| Crystal | Symmetry | Functional | Result |
|---|---|---|---|
| MgMo6Te6 | C2/m | r2SCAN+rVV10 | average Mg Bader charge 1.62 e; average Mo Bader charge 0.45 e; average Te Bader charge -0.72 e |
| NiV2O6 (nickel metavanadate) | P-31m, #162 | r2SCAN+U | electron DOS mass m_de 14 m_e; effective density of states in the conduction band at 300 K 1.3e+21 cm⁻³; ΔE to next CB (same spin) 0.00 eV; hole effective mass m_h* 3.3 m_e; valence band DOS mass 9.5 m_e; valence-band effective DOS at 300 K 7.4e+20 cm⁻³ |
| Pb5Zr4TiO15 (PZT 80/20) | P1, #1 | r²SCAN | Pb 6s electron count per atom (filled states) 1.8; occupied Pb 6s band center relative to the valence band maximum -5.54 eV; Pb 6p electron count per atom (filled states) 0.9; occupied Pb 6p band center relative to the valence band maximum -3.00 eV; Zr 4d electron count per atom (filled states) 1.8; occupied Zr 4d band center relative to the valence band maximum -3.36 eV |
| SnSiO3 | R-3, #148 | r2SCAN+rVV10 | computed smallest direct band-gap energy E_g,dir 3.24 eV; computed SOC-corrected band gap 1.77 eV |
| Ru12Zn2P7 | P-6 | r²SCAN | average Ru Bader charge 0.04 e; average Zn Bader charge 0.46 e; average P Bader charge -0.19 e |
| Sc2CoAgC | P4/mmm | r²SCAN | elastic tensor component C11 247 GPa; elastic tensor component C12 40.0 GPa; elastic tensor component C13 58.0 GPa; elastic tensor component C33 332 GPa; elastic tensor component C44 52.7 GPa; elastic tensor component C66 49.1 GPa |
| Sc4RhGa3 | Pmm2, #25 | r²SCAN | Rh-site V_zz 4.87 ×10²¹ V/m²; asymmetry parameter η of the Rh EFG tensor 0.66 |
| Li4MnTaO6 | C2 | r2SCAN+U | enthalpy of formation -2.55 eV atom⁻¹ |
| NiMn5O4(BO3)2 | Pmc2_1, #26 | r2SCAN+U shifted to the HSE06 gap | a-axis refractive index at 589 nm 3.85; refractive index along the b axis at 589 nm 1.95; refractive index along the c axis at 589 nm 2.15 |
| Cu2FeScO4 | P-3m1, #164 | r2SCAN+U | m_e* in the ab plane 13 m_e |
| C14H16Cl2N2O6 | P-1, #2 | r2SCAN+rVV10 | E_above_hull 245 meV atom⁻¹; cohesive energy (E_coh) 4.76 eV atom⁻¹; theoretical density 1.71 g/cc |
| VCr2Pd8 | C2/m | r²SCAN | magnitude of e²qQ/h at the Cr site 2.72 MHz; highest ν_NQR(Cr) 1.53 MHz |
| Y2AgIn8 | P4/mmm, #123 | r²SCAN | Y-4d N(E_F) per eV per Y atom 0.50; Ag-4d N(E_F) per eV per Ag atom 0.067; In-5s N(E_F) per eV per In atom 0.097; In-5p N(E_F) per eV per In atom 0.25 |
| Ba6PSe2Br3 | C2/m | r2SCAN+rVV10 | resistivity × MFP, worst axis 35.7 ×10⁻¹⁶ Ω m² |
| Cu2Ge3Te4 | C2/m, #12 | r2SCAN+rVV10 | electron band mass 0.19 m_e |
| Y2PtAl3 | P6_3/mmc, #194 | r²SCAN | L* value 78; CIE 1976 a* coordinate -6; b* value 7; C* value in CIELAB color space 9 |